formula	space group	case	theory	average DOS within approximately ±0.2 eV of the Fermi level [states/eV per atom]	strain-induced change in total energy [meV/atom]	σ_uniaxial (tensile > 0) [GPa]
Sr2Cu3O5	Cmmm, No. 65	+0.8% uniaxial strain along [100]	DFT-r2SCAN	0.313	0.467	1.502